Compound & Space group & Functional & Phonon-screened direct-exciton binding energy E$_b$ [eV] & Direct exciton radius including ionic screening [angstrom] \\
\hline
lithium indium disulfide & No. 26 & Pollmann-Büttner model on PBEsol, with the ions' screening & 0.0543 & 16.5 \\